Simulation summary

Si substituting for Ga in InGaS2 (R3m) (1 in 7) was studied in PBE+D3(BJ), where its substitutional energy equals 1.76 eV.
Within r2SCAN, Ga substituting for Si in α-ThSi2-type LaSi2 (I41/amd) (1 in 20) is found to have a substitutional energy of -0.31 eV.
Sn substituting for P in InPS4 (I-4) (1 in 5) was studied in PBEsol (remark: doubtful: it includes the strain energy of another functional's geometry), where its substitutional energy equals 1.48 eV.
A Se_O center (next to 2 Nb and 1 W) in Nb₂WVO₈ (niobium tungsten vanadium oxide) (P2/m, #10) (1 in 16) was studied in vdW-DF-cx (remark: doubtful: it includes the strain energy of another functional's geometry), where its substitutional energy equals 5.75 eV.
A Sb_Mg center (site 2 of 3) in Mg₃Al₂O₆ (magnesium aluminum oxide) (R3m, #160) (1 in 12) was studied in PBEsol, where its substitutional energy equals 6.43 eV.
Within LDA, a Ge_Bi center (site 1 of 2) in ScBi₂GaO₆ (scandium bismuth gallium oxide) (R3, #146) (1 in 8) (remark: doubtful: it includes the strain energy of another functional's geometry) is found to have a substitutional energy of 0.81 eV.
Within SevenNet-0+D3(BJ) (machine-learned potential), a N_Se center in GaInSeTe (R3m, #160) (under +1% of biaxial strain in the (0001) plane (on the ordered crystal's own axes), 1 in 7) is found to have a substitutional energy of 1.99 eV.
A Ga_Si center in 3C-silicon carbide (F4̄3m, #216) (1 in 27) was studied in r²SCAN+D3(BJ)-ATM, where its substitutional energy equals 2.73 eV.